Calculated properties

compound, symmetry, functional, bulk modulus [GPa]
DyHf₁₅C₁₆, Im3̄m, r²SCAN, 237
SnSi₂O₅, P2₁/c, r²SCAN, 41